DFT results

Task: estimate the HSE06 result for Li2HgSiSe4 (space group I-42m).
Answer: theoretical lowest direct band-gap energy E_dir 2.308 eV and harmonic mean of the directional hole effective masses 1.548 m_0